Crystal & System & Theory & Remark & Energy of the transition state less that on the clean surface, both relative to the gas [eV] \\
\hline
*CH$_3$OH → *CH$_2$OH + *H on CH$_2$CHCH$_2$*-precovered Rh(111), 3.0 CH$_2$CHCH$_2$* nm⁻² & surface cell area 1.01 nm² & RPBE//rev-vdW-DF2 & it binds differently on the clean surface & 0.44 \\
the reaction H2* → 2 H* on Si-terminated CoSi2(111) precovered with 2.0 Co(Cp) per nm² & 1.49 nm² cell & r²SCAN+rVV10//rev-vdW-DF2 & the same calculation in rev-vdW-DF2 missed its lab check on clean surfaces' barriers; the clean surface was searched harder than the layer; the clean surface's cell may differ in width; the clean surface's value is doubtful; it binds differently on the clean surface & 0.49 \\
reaction Ti(CH3)2Cp2* → Ti(cyclo[CCHCHCHCH])(CH3)2(Cp)* + H* on Al-terminated Al3Ti(110) precovered with 2.7 CH3CH(CH2)CH3 per nm² & surface cell area 1.87 nm² & optB88-vdW//rev-vdW-DF2 & the same calculation in rev-vdW-DF2 missed its lab check on clean surfaces' barriers; the barrier may be too high, as the path starts above the reactants' lowest state; the clean surface's value is doubtful & 0.03 \\
reaction Ru(PhEt)(chd)* → Ru(chd)* + PhEt* on Ru(0001) precovered with 1.3 PhEt per nm² & 1.59 nm² cell, PhEt: ethylbenzene, chd: 1,3-cyclohexadiene & RPBE//rev-vdW-DF2 & the clean surface's value is doubtful; the saddle is mainly another motion than the bond's breaking & 0.61 \\